Computed values

compound & system & functional & remark & direct nonradiative multiphonon electron capture cross section at T = 300 K, initial charge state +1 [cm²] \\
\hline
4H-SiC & nitrogen–oxygen defect pair (N_C–O_C), C h site and C k site, spin polarization 0 μB at q=+1, 1 μB at q=0, metastable atomic arrangement at q=+1 & HISS + one-dimensional multiphonon theory with HSE06 coupling & one charge is never the lowest (negative U); one vibration describes it poorly; from an extrapolated curve; other routes probably dominate; such values missed their lab check badly, and real capture can be far faster & 3.9e-15 \\